Calculated properties

Crystal	Symmetry	Case	Method	Result
CeIrAl4Ga2	P4/mmm	-	HSE	calculated band gap E_g 0.0 eV
PbH3Cl	Cmc21	at 1 GPa	HSE06+D3	V/N 17 A^3/atom